Simulation summary

Crystal; Symmetry; System; Method; Remark; Result
LaMnGa; P4/nmm; -; SevenNet-0 (machine-learned potential); not the ground state; lowest Γ-point phonon frequency excluding acoustic modes (imaginary reported as negative) 49.93 1/cm
Tl₃VS₄; I4̄3m, #217; -; r²SCAN; -; formation energy per atom -0.76 eV/atom
OsGaTl; I4mm; -; vdW-DF-cx; doubtful: it includes the strain energy of another functional's geometry; formation energy per atom 0.50 eV/atom
WAl; Cmcm, #63; -; HSE; without LO-TO splitting; highest-frequency Γ mode without LO–TO splitting 420 1/cm
In₄NAs₂P; R3m, #160; -; PET-OMat-S (machine-learned potential); without LO-TO splitting; highest-frequency Γ mode without LO–TO splitting 467 1/cm
Ti₂Al₃; P4/m, #83; -; EAM (force field); without LO-TO splitting; highest-frequency Γ mode without LO–TO splitting 288 1/cm
Rb₄SSe; R3̄m, #166; lattice parameters set to Cs₄SSe values; HSE; -; calculated Eg (direct) 2.518 eV
MgLa₂; Cmcm, #63; (001) plane strained biaxially by +1%, remaining dimensions unchanged; SevenNet-l3i5 (machine-learned potential); -; "E_strain 1.714 meV per atom; average in-plane stress (tensile positive) 0.813 GPa"
NaScBi₂O₆; R3, #146; -; DD-RSH-CAM; -; calculated Eg (direct) 2.299 eV
CdHfN2; P3m1; -; HISS; -; θD^el 388.4 K
TaNiSi₄; R3̄m, #166; -; PET-OMAD-S (machine-learned potential); -; lowest Γ-point phonon frequency excluding acoustic modes (imaginary reported as negative) 124.2 1/cm
Zr₂S; P3̄m1, #164; -; LDA; -; "electronic density of states near the Fermi level (within about 0.2 eV) 0.493 states/eV per atom; mean magnitude of the group velocity on the Fermi surface 3.282 10⁵ m/s"
Zn₅S₂Se₂Te; I4̄m2, #119; -; r²SCAN; without LO-TO splitting; highest-frequency Γ mode without LO–TO splitting 305 1/cm
Y₂Ag₂Se₃S; Cm, #8; P = 2 GPa; GGA-PBEsol; without LO-TO splitting; highest-frequency Γ mode without LO–TO splitting 287 1/cm
Co₃NiSi₂; P4̄m2, #115; -; vdW-DF3-opt1; -; V/N 11.9 A^3/atom
Ba2LaS3; P-3m1; -; GGA-PBEsol; -; lowest Γ-point phonon frequency excluding acoustic modes (imaginary reported as negative) 76.04 1/cm